Computed values

ordered AlAs0.75Sb0.25 (space group R3m, No. 160), +2% strain along [0001], no Poisson relaxation / GFN1-xTB (tight binding) / strain energy 3.193 meV atom⁻¹ / uniaxial stress (+ tensile, − compressive) 2.221 GPa
BaSrRhH5 (space group Imm2, No. 44), +2.4% uniaxial strain parallel to [100] / hybrid DFT (HSE06) (remark: doubtful: the k-points may have missed a band edge, or a crossing of bands) / calculated band gap 1.0 eV
MnFe2PtNi2 (space group P4mm, No. 99) / DFT-PBEsol (remark: doubtful) / E_f 0.0 eV/atom
Ag2MgGeSe3Te (space group Cm) / SG4 / E_f -0.3 eV/atom